DFT results

According to GGA-PBEsol, Cd$_2$ZnS$_3$ (C2, no. 5) (+2% biaxial strain in the (001) plane) has a longest distance from S to its first shell of neighbours of 2.537 Å and a strain normal to the (001) plane of -2.408 %.
According to GGA-PBEsol, ordered CdS$_{0.25}$Se$_{0.25}$Te$_{0.5}$ (Pm, no. 6) (at 1 GPa) has a longest distance from S to its first shell of neighbours of 2.580 Å and a change in volume of -2.009 %.
According to r²SCAN, TiMo$_2$SnS$_8$ (C2/m, no. 12) (+1.6% biaxial strain in the (001) plane) has a longest distance from S to its first shell of neighbours of 2.615 Å and a strain normal to the (001) plane of -0.675 %.
According to GGA-PBEsol, AgGaOS (Pmm2, no. 25) has a longest distance from S to its first shell of neighbours of 2.497 Å.